## CsRb2IrO4 (space group I-4m2, No. 119), substitutional F impurity at the O site, 1 in 16
DFT (LDA) results
total magnetization of the cell: 7.003 Bohr magnetons
maximum local spin moment: 0.947 Bohr magnetons